Relaxed structures from a DFT study of Ni on Ga's site at the Ga core of the Frank partial of vacancy type in GaAs (F-43m)

They can include metastable forms and reference structures, such as a clean host or a free molecule. Learned potentials proposed many of the starting structures, and made any amorphous part.

The defect in the dipole's cell (As308Ga307Ni, charge -1), relaxed in r2SCAN:
616
Lattice="21.3215 -21.2769 -1.8854 20.0624 21.2769 1.9412 0 0 16.0337" pbc="T T T"
As 23.974 -11.865 0.049
Ga 26.293 -11.013 0.028
As 26.302 -8.55 0.032
Ga 28.537 -7.514 0.007
As 33.05 -7.405 0.031
Ga 7.866 -6.65 0.043
As 28.492 -5.081 0.021
Ga 24.022 -4.554 0.04
As 7.915 -4.178 0.032
As 35.268 -3.722 0.048
Ga 10.278 -3.623 -0.032
Ga 30.362 -3.416 0.028
Ga 3.355 -2.961 0.03
As 24.166 -2.125 0.038
Ni 28.918 -1.487 0.037
Ga 26.446 -1.261 0.022
As 3.501 -0.475 0.042
As 37.72 -0.36 0.048
As 19.108 -18.347 0.09
Ga 21.493 -17.581 0.093
As 21.585 -15.117 0.072
Ga 23.942 -14.33 0.059
Ga 16.937 -14.115 0.076
As 16.996 -11.647 0.07
Ga 19.342 -10.954 0.064
Ga 12.427 -10.416 0.077
As 19.377 -8.503 0.062
As 12.444 -7.959 0.089
Ga 21.701 -7.757 0.052
Ga 14.811 -7.396 0.059
Ga 35.267 -6.239 0.05
As 21.714 -5.311 0.052
As 14.845 -4.963 0.061
Ga 17.191 -4.33 0.066
Ga 37.63 -2.856 0.054
As 17.247 -1.91 0.089
Ga 19.565 -1.178 0.068
Ga 12.703 -0.597 0.095
Ga 14.955 2.121 0.216
As 12.6 1.735 0.869
Ga 9.47 7.59 1.786
As 7.361 6.193 1.938
As 14.091 7.667 1.924
As 9.532 10.051 1.875
As 16.309 11.029 1.949
Ga 11.676 11.377 1.911
Ga 27.46 -14.277 2.033
As 27.475 -11.773 2.037
Ga 29.681 -10.585 2.007
As 29.75 -8.116 2.02
Ga 25.147 -7.77 2.044
Ga 31.84 -6.665 1.999
As 31.791 -4.119 1.966
As 4.508 -3.842 2.032
Ga 6.896 -3.171 2.034
Ga 34.025 -2.909 2.038
Ga 23.023 -1.264 2.038
As 7.176 -0.655 2.023
As 34.076 -0.306 2.04
Ga 4.816 0.316 2.021
Ga 31.831 0.92 1.951
As 23.002 1.166 2.04
Ga 25.318 1.929 2.026
As 4.971 2.819 2.01
As 32.146 3.424 2.007
Ga 7.376 3.613 2.017
Ga 34.525 4.002 2.02
As 25.313 4.34 2.021
As 18.539 4.521 2.043
Ga 27.67 4.879 2.009
Ga 20.83 5.295 2.026
As 34.644 6.495 2.013
As 27.731 7.323 2.001
As 20.849 7.735 1.993
Ga 30.104 7.844 2.007
Ga 23.165 8.469 1.997
Ga 16.34 8.588 1.962
As 30.123 10.305 2
As 23.19 10.914 1.982
Ga 25.532 11.589 1.989
Ga 18.615 11.864 1.964
As 25.565 14.04 1.978
As 18.638 14.319 1.955
Ga 20.978 15.099 1.966
As 21.047 17.56 1.958
As 22.682 -18.409 2.102
Ga 17.933 -17.499 2.093
As 25.12 -15.144 2.066
As 18.06 -15.019 2.08
Ga 20.42 -14.282 2.077
As 20.476 -11.819 2.068
As 13.544 -11.348 2.071
Ga 22.812 -11.047 2.056
Ga 15.895 -10.724 2.073
As 22.837 -8.591 2.055
As 15.92 -8.272 2.074
As 8.958 -7.578 2.055
Ga 18.267 -7.626 2.067
Ga 11.307 -6.972 2.064
As 25.138 -5.326 2.057
As 18.295 -5.188 2.07
As 11.323 -4.487 2.07
Ga 20.611 -4.457 2.058
Ga 27.387 -4.383 2.068
Ga 13.731 -4.117 2.067
As 20.705 -2.021 2.054
As 27.779 -1.977 2.114
As 13.706 -1.721 2.075
Ga 16.084 -1.076 2.079
Ga 38.956 0.449 2.05
As 16.257 1.317 2.091
Ga 18.527 2.09 2.06
Ga 13.993 5.273 2.126
As 11.568 4.757 2.537
As 12.745 1.501 3.385
As 10.848 6.898 3.66
Ga 12.893 8.3 3.903
As 12.886 10.735 3.916
Ga 15.131 11.783 3.95
As 15.145 14.258 3.939
As 17.503 17.596 3.945
As 19.975 20.873 3.948
Ga 26.276 -11.034 4.046
As 26.286 -8.578 4.049
As 12.447 -7.946 4.045
Ga 28.517 -7.568 4.035
As 33.041 -7.403 4
Ga 35.264 -6.248 4.048
As 35.27 -3.729 4.033
Ga 3.356 -2.966 4.029
Ga 29.525 -1.694 3.974
Ga 19.567 -1.171 4.049
Ga 26.367 -1.248 4.035
As 3.507 -0.48 4
Ga 1.167 0.393 3.995
As 30.544 0.487 4.02
Ga 35.363 0.504 4.032
Ga 21.87 2.007 4.044
Ga 15.042 2.115 4.026
As 8.555 2.615 4.045
As 35.617 3.036 4.031
Ga 3.75 3.654 3.995
As 21.921 4.443 4.035
Ga 31.128 4.445 4.026
Ga 24.232 5.176 4.039
Ga 17.434 5.346 4.045
As 31.21 6.912 4.015
Ga 33.571 7.465 4.018
As 24.275 7.608 4.001
As 17.441 7.779 3.986
Ga 26.619 8.249 3.985
Ga 19.739 8.581 3.998
As 26.645 10.688 3.986
As 19.751 11.03 3.975
Ga 29.017 11.236 4
Ga 22.079 11.789 3.984
As 22.122 14.247 3.973
Ga 24.476 14.959 3.984
Ga 17.465 15.128 3.955
Ga 19.871 18.395 3.957
As 19.108 -18.349 4.1
Ga 21.493 -17.587 4.106
As 21.581 -15.122 4.084
Ga 23.936 -14.341 4.074
Ga 16.94 -14.115 4.082
As 23.962 -11.877 4.063
As 16.998 -11.648 4.075
Ga 19.343 -10.955 4.072
Ga 12.435 -10.402 4.06
As 19.376 -8.505 4.07
Ga 21.7 -7.759 4.061
Ga 14.811 -7.375 4.084
Ga 7.859 -6.646 4.06
As 21.703 -5.315 4.065
As 28.527 -5.178 4.052
As 14.837 -4.937 4.093
Ga 24.003 -4.545 4.059
Ga 17.188 -4.326 4.075
As 7.9 -4.17 4.063
Ga 30.58 -3.833 4.07
Ga 37.632 -2.854 4.056
As 24.096 -2.114 4.063
As 17.249 -1.906 4.063
Ga 12.707 -0.786 4.134
As 37.717 -0.358 4.053
Ga 8.249 0.111 4.148
As 26.4 1.136 4.051
As 19.566 1.26 4.089
As 28.737 4.099 4.054
As 15.17 4.51 4.085
Ga 10.268 -3.647 4.176
Ga 11.029 3.098 4.249
As 10.353 -1.227 4.815
Ga 28.623 1.801 4.796
Ga 9.555 7.349 5.782
As 9.595 9.903 5.822
As 7.349 6.154 5.898
As 13.992 7.537 5.934
Ga 11.671 11.365 5.903
Ga 27.494 -14.308 6.047
As 27.491 -11.803 6.036
Ga 29.718 -10.66 5.957
As 29.781 -8.187 6.005
Ga 31.899 -6.77 6.039
Ga 27.417 -4.374 6.05
As 4.471 -3.859 6.042
As 34.132 -0.345 6.046
Ga 4.669 0.337 6.03
Ga 31.928 0.85 6.024
Ga 25.228 1.902 6.041
As 4.954 2.821 5.998
As 32.154 3.394 6.029
Ga 7.377 3.605 6.016
Ga 34.524 4.008 6.033
As 25.343 4.332 6.032
Ga 27.676 5.043 6.034
Ga 20.815 5.284 6.041
As 34.647 6.498 6.026
As 27.713 7.442 6.017
As 20.86 7.728 5.999
Ga 30.11 7.864 6.013
Ga 16.252 8.52 5.979
Ga 23.174 8.47 6.004
As 30.132 10.321 6.007
As 23.191 10.913 5.99
As 16.282 10.982 5.959
Ga 25.537 11.569 5.997
Ga 18.593 11.84 5.975
As 25.564 14.025 5.991
As 18.628 14.303 5.962
Ga 20.971 15.09 5.972
As 21.046 17.553 5.961
As 22.693 -18.409 6.114
Ga 17.934 -17.497 6.101
As 25.137 -15.149 6.075
As 18.058 -15.016 6.089
Ga 20.417 -14.281 6.086
As 20.475 -11.817 6.077
As 13.534 -11.326 6.078
Ga 22.81 -11.043 6.067
Ga 15.894 -10.737 6.079
As 22.839 -8.587 6.065
As 15.92 -8.291 6.077
Ga 25.148 -7.76 6.053
As 8.973 -7.585 6.062
Ga 18.263 -7.631 6.075
Ga 11.357 -7.099 6.077
As 25.155 -5.312 6.056
As 18.284 -5.196 6.078
As 11.409 -4.67 6.083
Ga 20.597 -4.463 6.068
As 31.907 -4.27 6.058
Ga 13.743 -4.014 6.1
Ga 6.836 -3.173 6.064
Ga 34.082 -2.954 6.054
As 20.649 -2.029 6.068
As 27.728 -1.948 6.061
As 13.856 -1.568 6.14
Ga 22.961 -1.265 6.057
Ga 16.205 -1.031 6.085
As 6.926 -0.64 6.084
Ga 38.965 0.446 6.057
As 22.945 1.162 6.052
As 16.056 1.373 6.134
Ga 18.392 2.106 6.078
As 18.51 4.533 6.069
Ga 13.898 5.087 6.071
As 12.109 3.444 6.382
As 10.384 -1.191 7.343
Ga 28.616 1.806 7.271
As 10.702 6.878 7.838
Ga 12.824 8.227 7.925
As 12.861 10.692 7.916
As 15.136 14.248 7.941
As 17.505 17.596 7.949
Ga 26.289 -11.038 8.045
As 26.294 -8.583 8.049
Ga 28.544 -7.613 8.023
As 33.077 -7.457 8.046
As 28.521 -5.21 8.038
As 7.915 -4.178 8.049
Ga 10.278 -3.623 7.985
Ga 3.354 -2.963 8.047
Ga 26.352 -1.244 8.04
Ga 8.336 0.207 7.963
Ga 1.166 0.393 8.034
As 30.538 0.479 8.031
As 26.397 1.14 8.035
As 8.588 2.824 8.044
As 35.619 3.035 8.037
Ga 3.769 3.651 8.004
As 28.738 4.102 8.02
As 21.925 4.444 8.042
Ga 31.127 4.46 8.019
Ga 24.232 5.18 8.019
As 31.21 6.922 8.019
Ga 33.569 7.482 8.024
As 24.273 7.612 8.016
As 17.446 7.78 7.982
Ga 26.615 8.255 8.041
Ga 19.744 8.577 7.993
As 26.641 10.691 8.016
As 19.75 11.026 7.982
Ga 29.013 11.233 8.011
Ga 15.107 11.765 7.952
Ga 22.076 11.784 7.992
As 22.111 14.239 7.981
Ga 24.462 14.946 7.989
Ga 17.46 15.125 7.959
Ga 19.878 18.397 7.962
As 20.001 20.875 7.955
As 19.107 -18.348 8.107
Ga 21.492 -17.583 8.11
As 21.582 -15.12 8.089
Ga 23.939 -14.338 8.076
Ga 16.942 -14.11 8.094
As 23.969 -11.876 8.066
As 16.998 -11.644 8.087
Ga 19.343 -10.953 8.081
Ga 12.427 -10.415 8.095
As 19.375 -8.503 8.079
As 12.443 -7.958 8.107
Ga 21.697 -7.757 8.069
Ga 14.81 -7.396 8.076
Ga 7.866 -6.65 8.061
Ga 35.28 -6.261 8.066
As 21.706 -5.313 8.069
As 14.841 -4.963 8.078
Ga 24.009 -4.545 8.058
Ga 17.185 -4.33 8.083
Ga 30.56 -3.867 8.051
As 35.295 -3.738 8.064
Ga 37.647 -2.856 8.07
As 24.084 -2.113 8.056
As 17.237 -1.91 8.106
Ga 29.511 -1.707 8.057
Ga 19.551 -1.175 8.085
Ga 12.705 -0.596 8.113
As 3.502 -0.476 8.058
As 37.719 -0.36 8.063
Ga 35.364 0.502 8.057
As 19.567 1.256 8.054
Ga 21.868 2.01 8.057
As 15.109 4.53 8.118
Ga 17.39 5.349 8.08
Ga 14.954 2.124 8.234
Ga 10.731 4.37 8.158
As 12.599 1.736 8.889
Ga 9.472 7.575 9.803
As 14.08 7.68 9.94
As 9.535 10.03 9.892
Ga 11.687 11.34 9.927
Ga 29.689 -10.616 10.03
As 29.769 -8.16 10.044
Ga 27.418 -4.383 10.038
As 31.912 -4.28 10.038
As 4.506 -3.842 10.049
As 27.708 -1.953 10.036
As 7.176 -0.655 10.04
Ga 4.816 0.315 10.037
Ga 31.876 0.97 10.041
As 4.97 2.817 10.026
As 32.158 3.457 10.039
Ga 7.376 3.609 10.033
Ga 34.539 4.017 10.04
As 25.305 4.348 10.043
Ga 20.83 5.295 10.047
As 7.36 6.185 9.954
As 34.65 6.506 10.03
As 27.729 7.336 10.03
As 20.848 7.736 10.012
Ga 30.106 7.843 10.029
Ga 23.164 8.47 10.017
Ga 16.335 8.589 9.979
As 30.123 10.304 10.018
As 23.189 10.914 10.001
As 16.301 11.031 9.965
Ga 25.532 11.585 10.013
Ga 18.61 11.864 9.981
As 25.565 14.037 9.998
As 18.633 14.319 9.971
Ga 20.975 15.098 9.983
As 21.044 17.559 9.975
As 22.681 -18.41 10.118
Ga 17.934 -17.498 10.11
As 25.119 -15.148 10.083
As 18.061 -15.019 10.097
Ga 20.421 -14.282 10.094
Ga 27.46 -14.287 10.051
As 20.477 -11.818 10.084
As 27.476 -11.787 10.056
As 13.543 -11.351 10.088
Ga 22.813 -11.046 10.073
Ga 15.893 -10.726 10.091
As 22.84 -8.59 10.069
As 15.917 -8.274 10.091
Ga 25.151 -7.765 10.054
As 8.958 -7.579 10.073
Ga 18.264 -7.628 10.084
Ga 11.307 -6.973 10.082
Ga 31.903 -6.776 10.052
As 25.154 -5.317 10.056
As 18.287 -5.19 10.087
As 11.322 -4.487 10.087
Ga 20.601 -4.458 10.073
Ga 13.73 -4.118 10.085
Ga 6.895 -3.171 10.051
Ga 34.069 -2.939 10.059
As 20.676 -2.021 10.077
As 13.706 -1.721 10.095
Ga 22.982 -1.255 10.062
Ga 16.084 -1.075 10.101
As 34.078 -0.316 10.052
Ga 38.957 0.448 10.066
As 22.992 1.173 10.062
As 16.255 1.319 10.11
Ga 25.307 1.94 10.055
Ga 18.525 2.091 10.081
As 18.539 4.522 10.062
Ga 27.656 4.898 10.052
Ga 13.991 5.282 10.142
As 11.568 4.756 10.554
As 12.744 1.5 11.405
As 10.847 6.896 11.683
Ga 12.889 8.302 11.931
Ga 28.517 -7.571 12.034
As 28.527 -5.182 12.038
Ga 30.583 -3.843 12.022
Ga 3.355 -2.965 12.046
As 3.506 -0.479 12.017
Ga 1.167 0.393 12.012
As 30.563 0.466 12.049
Ga 35.369 0.505 12.048
Ga 15.04 2.119 12.044
As 35.618 3.037 12.048
Ga 3.749 3.651 12.012
As 31.21 6.908 12.038
Ga 33.57 7.463 12.038
As 24.275 7.609 12.023
As 17.437 7.781 12.003
Ga 26.623 8.239 12.022
Ga 19.736 8.582 12.015
As 12.878 10.738 11.955
As 26.646 10.681 12.012
As 19.748 11.031 11.992
Ga 29.016 11.235 12.019
Ga 15.127 11.779 11.972
Ga 22.076 11.789 12.002
As 22.12 14.247 11.99
As 15.143 14.254 11.967
Ga 24.475 14.96 12.001
Ga 17.463 15.127 11.975
As 17.504 17.595 11.968
Ga 19.872 18.394 11.976
As 19.976 20.871 11.964
As 19.108 -18.349 12.118
Ga 21.493 -17.587 12.123
As 21.58 -15.123 12.102
Ga 23.936 -14.341 12.091
Ga 16.936 -14.12 12.1
As 23.961 -11.878 12.079
As 16.995 -11.653 12.092
Ga 19.341 -10.957 12.089
Ga 26.276 -11.035 12.06
Ga 12.432 -10.407 12.078
As 26.285 -8.579 12.059
As 19.375 -8.507 12.086
As 12.445 -7.949 12.062
Ga 21.698 -7.76 12.074
Ga 14.809 -7.378 12.102
As 33.042 -7.406 12.098
Ga 7.858 -6.646 12.076
Ga 35.265 -6.25 12.08
As 21.702 -5.317 12.073
As 14.836 -4.939 12.111
Ga 24.001 -4.547 12.054
Ga 17.187 -4.327 12.094
As 7.9 -4.17 12.08
As 35.272 -3.731 12.078
Ga 37.632 -2.855 12.083
As 24.092 -2.116 12.059
As 17.248 -1.907 12.087
Ga 29.528 -1.705 12.074
Ga 26.364 -1.253 12.082
Ga 19.565 -1.172 12.08
As 37.72 -0.359 12.067
As 26.411 1.133 12.062
As 19.564 1.259 12.11
Ga 21.868 2.006 12.07
As 8.555 2.615 12.063
As 28.743 4.073 12.075
As 21.92 4.442 12.058
Ga 31.129 4.441 12.069
As 15.166 4.515 12.102
Ga 24.23 5.177 12.065
Ga 17.432 5.348 12.063
Ga 10.268 -3.647 12.193
Ga 12.707 -0.787 12.153
Ga 8.249 0.111 12.165
Ga 11.028 3.098 12.267
As 10.352 -1.227 12.833
Ga 28.642 1.773 12.833
Ga 9.555 7.35 13.809
As 7.349 6.155 13.92
As 9.595 9.903 13.859
Ga 29.711 -10.629 13.982
As 29.762 -8.144 14.031
Ga 27.386 -4.376 14.018
As 27.806 -1.975 13.973
Ga 4.668 0.337 14.047
As 4.954 2.821 14.016
Ga 7.377 3.605 14.035
As 34.643 6.488 14.043
As 27.72 7.397 14.046
As 13.991 7.538 13.959
As 20.859 7.728 14.016
Ga 30.107 7.859 14.034
Ga 16.251 8.521 13.998
Ga 23.173 8.469 14.023
As 30.129 10.316 14.025
As 23.19 10.913 14.008
As 16.281 10.983 13.98
Ga 11.672 11.362 13.961
Ga 25.536 11.57 14.016
Ga 18.592 11.841 13.993
As 25.563 14.026 14.008
As 18.628 14.303 13.982
Ga 20.97 15.091 13.99
As 21.045 17.554 13.98
As 22.693 -18.408 14.131
Ga 17.932 -17.498 14.119
As 25.138 -15.145 14.092
As 18.057 -15.018 14.107
Ga 20.416 -14.281 14.103
Ga 27.494 -14.298 14.066
As 20.474 -11.818 14.094
As 27.49 -11.789 14.055
As 13.532 -11.333 14.095
Ga 22.808 -11.045 14.083
Ga 15.891 -10.74 14.096
As 22.835 -8.589 14.079
As 15.92 -8.294 14.093
Ga 25.144 -7.765 14.063
As 8.972 -7.585 14.078
Ga 18.264 -7.633 14.092
Ga 11.356 -7.101 14.094
Ga 31.84 -6.667 14.093
As 25.137 -5.322 14.054
As 18.289 -5.197 14.094
As 11.409 -4.671 14.101
Ga 20.605 -4.465 14.083
As 31.795 -4.119 14.129
Ga 13.744 -4.015 14.118
As 4.471 -3.857 14.059
Ga 6.837 -3.172 14.081
Ga 34.042 -2.928 14.075
As 20.675 -2.031 14.091
Ga 22.997 -1.276 14.08
Ga 16.204 -1.032 14.105
As 6.926 -0.639 14.101
As 34.15 -0.338 14.058
Ga 38.964 0.446 14.075
Ga 31.915 0.796 14.094
As 22.954 1.152 14.069
Ga 25.238 1.893 14.053
Ga 18.392 2.106 14.097
As 32.147 3.361 14.062
Ga 34.513 3.994 14.054
As 25.347 4.322 14.051
As 18.509 4.533 14.087
Ga 27.694 4.984 14.078
Ga 13.897 5.089 14.091
Ga 20.813 5.284 14.061
As 13.855 -1.57 14.16
As 16.056 1.372 14.15
As 12.106 3.447 14.402
Ga 28.704 1.635 15.314
As 10.382 -1.191 15.36
As 10.703 6.879 15.862
As 30.565 0.11 16.037
Ga 8.335 0.207 15.98
As 26.408 1.122 16.04
Ga 3.77 3.654 16.022
As 28.76 3.985 16.049
Ga 31.126 4.45 16.037
Ga 24.234 5.174 16.036
As 31.204 6.912 16.036
Ga 33.563 7.472 16.041
As 24.274 7.607 16.032
As 17.448 7.779 15.999
Ga 12.827 8.224 15.955
Ga 19.744 8.578 16.01
As 12.868 10.688 15.957
As 26.641 10.685 16.03
As 19.751 11.026 15.998
Ga 29.011 11.233 16.027
Ga 15.111 11.768 15.976
Ga 22.076 11.785 16.008
As 22.113 14.24 15.998
As 15.138 14.251 15.971
Ga 24.462 14.949 16.005
Ga 17.461 15.126 15.981
As 17.505 17.597 15.974
Ga 19.877 18.398 15.982
As 20 20.876 15.973
Ga 1.165 0.395 16.052
Ga 35.367 0.499 16.078
As 19.572 1.253 16.069
Ga 21.875 2.004 16.072
As 8.587 2.825 16.062
As 35.62 3.03 16.055
As 21.926 4.44 16.058
As 15.11 4.526 16.134
Ga 17.389 5.349 16.097
Ga 26.618 8.247 16.052
Ga 10.729 4.372 16.178
